DFT results

TiO2/SnO2 superlattice (rutile phase, (110) stacking), alternating 2 and 2 cation planes, zero stress by DFT-PBEsol (remark: not checked against measurements) => excess energy over the rutile end members, 0.5 TiO2 + 0.5 SnO2 94.3 meV per formula unit